Computed values

Compound & Symmetry & System & Functional & Result \\
\hline
ZrS$_2$ & Pnma & - & r2SCAN+rVV10 & modulus of rigidity (G) 26 GPa; Young's modulus (Y) 64 GPa \\
NaLi2NbSi4O12 & P21 & - & HSE06 & calculated bandgap 6.02 eV \\
K8PdI6 & Fm-3m & neutral I vacancy & r2SCAN+rVV10 & change in total cell magnetization due to one vacancy 1 μB \\
β-AgAlO$_2$ & - & - & r2SCAN & density 5.45 g/cm3; energy relative to the most stable decomposition products 83 meV per atom; cohesive energy per atom 5.13 eV/atom \\
Na3ScCl6 & P1 & - & r2SCAN+rVV10 & self-trapped hole (STH) binding energy 1.02 eV; separation between the STH level and the top of the valence band 2.74 eV \\
Sc$_3$CNCl$_2$ & R3m & - & r2SCAN+rVV10 & modulus of rigidity (G) 37 GPa; Young's modulus (Y) 94 GPa \\
Sr5Ru3H16 & R3m & - & HSE06 & calculated energy gap including spin-orbit interaction 2.52 eV \\
BaSr$_4$Te$_5$ & I4/mmm & - & r2SCAN+rVV10 & enthalpy of formation -2.04 eV/atom \\
MnCo$_2$B & Pnma & - & r2SCAN & modulus of rigidity (G) 128 GPa; Young's modulus (Y) 321 GPa \\
MgRe$_2$N$_4$ & Pnnm & - & r2SCAN & density 10.05 g/cm3; cohesive energy per atom 5.68 eV/atom \\
Co$_2$InSe$_2$ & I4/mmm & - & r2SCAN+rVV10 & density 6.54 g/cm3; energy relative to the most stable decomposition products 217 meV per atom; cohesive energy per atom 3.79 eV/atom; D(E$_F$) 0.49 per eV per atom \\
ZnAl$_3$GeN$_5$ & Cm & - & r2SCAN & mean atomic volume 10.8 Å³ per atom \\
LaAc3O3(O2)3 & P-1 & no spin & HSE06 & calculated minimum direct band gap 5.09 eV; density 7.81 g/cm3 \\
Pt$_3$In$_2$ & P6$_3$/mmc & (10$\bar{1}$1) facet & r2SCAN & surface energy σ 1.27 J/m2 \\
KMnP$_3$O$_9$ & P$\bar{6}$c2 & - & r2SCAN+U & maximum local magnetic moment 4.31 μB; saturation magnetization 0.00 T; energy change from FM to the most stable non-FM ordering -2 meV per magnetic atom \\
KMo$_4$Se$_2$S$_6$ & P$\bar{1}$ & (0 0 1) facet, slab: large & RPBE & E$_{ads}$(H) from RPBE 0.15 eV; adsorption energy of OH calculated with the RPBE functional 1.26 eV; energy of adsorption of H minus that of OH using the Hammer–Hansen–Nørskov revised PBE (RPBE) functional -1.12 eV \\
Th$_4$Co$_{17}$Ir$_3$ & P$\bar{6}$2m & - & r2SCAN & total magnetic moment per atom 1.13 μB/atom \\
Sm(SeO$_4$)(OH) & P$\bar{1}$ & - & r2SCAN+rVV10 & density 4.69 g/cm3; energy relative to the most stable decomposition products -39 meV per atom \\
Au$_2$SiS$_3$ & P$\bar{1}$ & gap: HSE06, wavelength: 589, thickness: 500 & an independent-particle absorption spectrum (r2SCAN+rVV10, shifted to HSE06's gap) & calculated blueshift of the optical absorption onset from the electronic band gap 0.16 eV; n at 589 nm 2.47; Δn(589 nm) 0.142 \\
Cr$_2$Ge$_3$O$_{12}$ & P2$_1$/c & - & r2SCAN+rVV10 & compression modulus 108 GPa \\
CsAl$_2$SbTe$_2$ & P$\bar{4}$m2 & (0 0 1) facet & HSE06, as a correction to r2SCAN+rVV10 & HSE06 ionization potential 1.84 eV; HSE06 electron affinity of the most stable surface 0.05 eV \\
HfTiO$_4$ & P2/c & H$_{i}$ defect & derived from HSE06, and from the study of a defect (r2SCAN, against HSE06's band edges, with one trapped carrier's self-interaction removed), and from the study of a defect (r2SCAN, against HSE06's band edges) & energy of formation of singly positively charged hydrogen with the Fermi energy at the hydrogen donor level 1.72 eV \\
Li$_2$MgSnSe$_4$ & Pmn2$_1$ & - & r2SCAN+rVV10 & enthalpy of formation -1.09 eV/atom \\
NiRh$_3$Pt$_2$ & P4/mmm & - & r2SCAN & density 15.21 g/cm3; energy relative to the most stable decomposition products 8 meV per atom; cohesive energy per atom 5.44 eV/atom; D(E$_F$) 1.18 per eV per atom \\
FeRuP & P$\bar{6}$2m & (11$\bar{2}$1) facet & r2SCAN & surface energy σ 1.60 J/m2 \\
Sr3Nb2O7 & I4/mmm & (103) surface & r2SCAN+rVV10 & vacuum work function 2.90 eV \\
Co$_2$MoAl & Fm$\bar{3}$m & - & r2SCAN & maximum local magnetic moment 1.35 μB; saturation magnetization 0.69 T; magnitude of the spin polarization at the Fermi level 95 %; energy change from FM to the most stable non-FM ordering 116 meV per magnetic atom \\
MgCdTeSe & R3m & - & r2SCAN+rVV10 & mean atomic volume 30.4 Å³ per atom \\
Rh$_5$Ru$_2$O$_{12}$ & P$\bar{1}$ & (0 0 1) facet & r2SCAN & r²SCAN adsorption energy E$_{ads}$ of molecularly adsorbed CH$_4$ -0.17 eV \\
HfZr$_2$N$_2$ & R$\bar{3}$m & - & r2SCAN & enthalpy of formation -1.59 eV/atom \\
CrNb$_4$V$_2$SiO$_{20}$ & P2 & (0 1 0) facet & r2SCAN & semilocal ionization energy 8.81 eV; depth of the conduction band minimum below the vacuum level in semilocal DFT 7.17 eV \\
Ti$_3$Re$_2$NiCu$_3$ & I4mm & - & r2SCAN & total magnetic moment per atom 0.00 μB/atom \\